Calculated properties

When the (11-20) Al2 As1 P1 surface in R3m (film thickness 3.9 Å) is calculated with HSE06 hybrid DFT, the VBM depth below vacuum is 6.3 eV.
We ran HSE06@PBE on α-quartz SiO2 in P3221 and found that its theoretical energy band gap is 7.8 eV. When SiO2 (P3221) is measured, the band gap is 9.0 eV (quartz, approximate).
We ran HSE03 on the (11-20) h-ScN surface in P6_3/mmc (film thickness 5.5 Å) and found that its E_vac − E_CBM is 1.9 eV.
We ran BLYP on a neutral Ta vacancy (next to 4 Ge, 2 Si and 6 Ta) in Ta2SiGe in Pmm2 (32-atom cell) and found that its density of electronic states g(E) within roughly 0.4 eV on either side of the Fermi level is 0.524 states/eV per atom.